Formula; Space group; Theory; Remark; DOS near EF (about ±0.2 eV) [states/eV per atom]
trigonal Nb6CN2; P-3m1; r2SCAN; doubtful: the average over energy may be far from the value at the Fermi level itself, and can even change the other way; 0.414